compound	symmetry	theory	remark	energy relative to the composition-weighted average of YAl and NiAl in their Pm-3m forms [meV/atom]
Al4NiY3	Im-3m	PET-OMAD-S (machine-learned potential)	doubtful: the cell and its end members may not have kept one structure	282.6